Calculations on Mn substituting for Mo (next to 4 Mo and 4 Nb) in TaNb2Mo3 in Cmmm (1 in 12) with r²SCAN yield a substitution energy of 0.89 eV.
With r²SCAN, we obtain for Au5In2Pd in Pbam, #55 a lattice constant a of 5.863 Å, a lattice constant b of 11.79 Å and a lattice constant c of 4.150 Å.
Calculations on a neutral Rh vacancy in FeRh4ZnIn2 in P4/mmm (32-atom cell) with r²SCAN yield a mean outward shift of the defect site's first shell of neighbours of -0.059 Å and a largest shift of a host atom of 0.129 Å.
Calculations on GeLaPtSi in Amm2, #38 with PET-MAD-S 1.6 (machine-learned potential) yield a bulk modulus of 93 GPa.
With r2SCAN+D3(BJ), we obtain for an atomically thin sheet of CDW phase of 1T-Se2Ti (1 layer) an ionization energy of 5.52 eV.
With PBEsol, we obtain for the GaLaPd2(10-10) surface in P63/mmc, #194 (3.8 Å film) a surface energy of 1.51 J/m2.
Calculations on neutral hydrogen at an interstitial site in AlCuV in I4mm, #107 (27-atom cell) with r²SCAN yield a density of states within about 0.4 eV of the Fermi level of 0.494 states/eV per atom.
Calculations on the Pd7Pt2(10-10) surface in P-62m, #189 (13.1 Å film) with HSE06 yield a theoretical band gap of 0.00 eV.
With r²SCAN, we obtain for gallium substituting for zinc in CsTe3YZn in Cmcm, #63 (1 in 6) a lattice constant a of 4.469 Å, a lattice constant b of 17.06 Å, a lattice constant c of 11.73 Å, a mean distance from the doped site to its 4 nearest neighbours of 2.769 Å and a change in volume per atom of 0.857 %.
Calculations on a neutral vacancy on the zinc sublattice in Ca2Pt3Zn in R-3m, #166 (24-atom cell, from the pure elements) with LDA (remark: doubtful: it includes the strain energy of another functional's geometry) yield a defect formation energy of 2.25 eV.
With HISS, we obtain for the (10-10) surface of BaMnP2Se8 in P-3 (10.5 Å film) an ionization energy of 6.44 eV.
With MACE-MPA-0 (machine-learned potential), we obtain for manganese substituting for tin in A15 SnTa3 (1 in 8) a substitution energy of 0.39 eV.